Calculated properties

Calculations on the Ga2 Li6 Mg1(10-11) surface (#166) with r2SCAN yield an E<sub>surf</sub> of 0.72 J/m².

Calculations on a (110)-oriented surface of SnB<sub>4</sub>O<sub>7</sub> (tin tetraborate) (#31) with r2SCAN yield an E<sub>surf</sub> of 0.74 J/m².

With r2SCAN, we obtain for the O3 Rb2 V1(112) surface (#63) an E<sub>surf</sub> of 0.38 J/m².

With r2SCAN, we obtain for the As1 Ge1 P1 Zn1(110) surface (#24) an E<sub>surf</sub> of 0.79 J/m².

Calculations on the (0001) surface of Ta2MnFe3 (P63/mmc) with r2SCAN yield an E<sub>surf</sub> of 2.76 J/m².

With r2SCAN, we obtain for the Ag1 Ca1 F5(01-1) surface (#2) an E<sub>surf</sub> of 0.16 J/m².

Calculations on the P4 Se5(203) surface (#33) with r²SCAN+D4 (remark: perhaps lowered by a distortion) yield an E<sub>surf</sub> of 0.11 J/m².

With r2SCAN, we obtain for the Pt3 V1(111) surface (#221) an E<sub>surf</sub> of 1.93 J/m².

Calculations on the Ge1 K1 P1(10-11) surface (#186) with r2SCAN (remark: may be polar) yield an E<sub>surf</sub> of 0.55 J/m².

Calculations on the (01-15) surface of AuSiP (R3m) with r2SCAN (remark: may be polar) yield an E<sub>surf</sub> of 0.95 J/m².

Calculations on the (10-11) surface of Fe3CoGa (R-3m) with r2SCAN yield an E<sub>surf</sub> of 2.40 J/m².

Calculations on the Li3 Pa1 S4(100) surface (#13) with r2SCAN (remark: may be polar) yield an E<sub>surf</sub> of 1.15 J/m².

With r2SCAN, we obtain for the Ge6 Mg5 Pr4(011) surface (#36) an E<sub>surf</sub> of 0.97 J/m².

Calculations on the (201) surface of MgMnTe2 (P-4m2) with r2SCAN yield an E<sub>surf</sub> of 0.52 J/m².

With r²SCAN+rVV10, we obtain for the I2 S3 Tl8(221) surface (#12) an E<sub>surf</sub> of 0.24 J/m².

Calculations on a (10-1)-oriented surface of P<sub>4</sub>S<sub>10</sub> (phosphorus pentasulfide) (#2) with r²SCAN+D4 yield an E<sub>surf</sub> of 0.11 J/m².

With r2SCAN, we obtain for the (10-11) surface of SrMg2Sb2 (P-3m1) an E<sub>surf</sub> of 0.44 J/m².

Calculations on a (201)-oriented surface of Ca<sub>3</sub>V<sub>2</sub>O<sub>8</sub> (calcium orthovanadate) (#12) with r2SCAN yield an E<sub>surf</sub> of 0.71 J/m².

With r2SCAN, we obtain for the Ge1 Sc3 Se2(001) surface (#71) an E<sub>surf</sub> of 0.87 J/m².

Calculations on the Fe3 Mn1 Zr2(0001) surface (#194) with r2SCAN yield an E<sub>surf</sub> of 2.19 J/m².

Calculations on the (103) surface of Co4Ni3 (I4/mmm) with r2SCAN yield an E<sub>surf</sub> of 2.54 J/m².

With r2SCAN, we obtain for the N4 Sm2 W1(111) surface (#70) an E<sub>surf</sub> of 1.05 J/m².

Calculations on the (111) surface of Bi2MoO6 (Cmce) with r2SCAN (remark: perhaps lowered by a distortion) yield an E<sub>surf</sub> of 0.54 J/m².

Calculations on the wurtzite-derived beryllium silicon nitride(210) surface with r²SCAN+rVV10 (remark: may be polar) yield an E<sub>surf</sub> of 3.04 J/m².